First-principles data

amorphous SiO₂ with 4.1×10¹⁴ OH/cm², reaction O-H* + SiMe3Cl → O-SiMe3* + HCl (SiMe3Cl = chlorotrimethylsilane), 10 Pa gas pressure, 1.45 nm² cell; transition-state theory on r2SCAN+rVV10 (remark: this method missed its lab check on sticking probabilities; one patch of a glass that a learned potential made; the slab has a lower form); log10 of the net rate per site in s⁻¹, ignoring competing reactions (150 °C) -7.8; log10 of the net rate per site in s⁻¹, ignoring competing reactions (250 °C) -6.5; log10 of the net rate per site in s⁻¹, ignoring competing reactions (350 °C) -5.6; log10 of the net rate per site in s⁻¹, ignoring competing reactions (450 °C) -4.9